First-principles data

Within r2SCAN+U, Sr3Sn2MoO9 (C2/m) is found to have a distance to the next valence band of its spin of 0.00 eV.

HoPuRb2Te4 (#10) was studied in r2SCAN+rVV10, where its distance to the next valence band of its spin equals 0.08 eV.

CrO6PaRa2 (#225) was studied in r2SCAN+U, where its distance to the next valence band of its spin equals 0.25 eV.

GdO2SeTb (#156) was studied in r2SCAN, where its distance to the next valence band of its spin equals 0.00 eV.

Within r2SCAN+rVV10, Rb4ScPu3Se8 (R-3m) is found to have a distance to the next valence band of its spin of 0.00 eV and a distance to the valence top of the other spin of 1.25 eV.

Within r2SCAN+rVV10, MgNpRb2S4 (#10) is found to have a distance to the next valence band of its spin of 0.04 eV.

Within r2SCAN+rVV10, K3Pu2Te6Zr (#12) is found to have a distance to the next valence band of its spin of 0.29 eV.

Within r2SCAN+rVV10, cesium copper tribromide (CsCuBr3) (#20) is found to have a distance to the next valence band of its spin of 0.00 eV.

F7Fr2W (#15) was studied in r2SCAN+U, where its distance to the next valence band of its spin equals 0.00 eV and its distance to the valence top of the other spin equals 2.44 eV.

La2CuMnO6 (C2/m) was studied in r2SCAN+U, where its distance to the next valence band of its spin equals 0.22 eV.

Within r2SCAN, Cd2Os2O7 (Fd-3m) is found to have a distance to the next valence band of its spin of 0.00 eV.

Within r2SCAN+U, Ba2FeO6Ru (#225) is found to have a distance to the next valence band of its spin of 0.04 eV.

Within r2SCAN, Al2MnS2Se2 (#5) is found to have a distance to the next valence band of its spin of 0.13 eV.

Within r2SCAN, AgGeHfO5 (#15) is found to have a distance to the next valence band of its spin of 0.00 eV.

Within r2SCAN+rVV10, RuBr3Cl (Cmcm) is found to have a distance to the next valence band of its spin of 0.00 eV.

AlMn2O4 (#62) was studied in r2SCAN+U, where its distance to the next valence band of its spin equals 0.00 eV.

FeGeNi2O6 (#1) was studied in r2SCAN+U, where its distance to the next valence band of its spin equals 0.15 eV.

Within r2SCAN, EuTaO4 (P2/c) is found to have a distance to the next valence band of its spin of 0.01 eV.

Ba2MnO6Po (#225) was studied in r2SCAN+U, where its distance to the next valence band of its spin equals 0.00 eV.

Ga3MnNa3O8 (#166) was studied in r2SCAN+U, where its distance to the next valence band of its spin equals 0.00 eV.

Within r2SCAN+U, O8Se2Sm3Ti3 (#11) is found to have a distance to the next valence band of its spin of 0.81 eV.

Within r2SCAN+U, CFeKO7P (#4) is found to have a distance to the next valence band of its spin of 0.04 eV.

LaMoO4 (#63) was studied in r2SCAN+U, where its distance to the next valence band of its spin equals 0.10 eV.

Within r2SCAN+rVV10, Ag2Cs2PuSe4 (#12) is found to have a distance to the next valence band of its spin of 0.00 eV.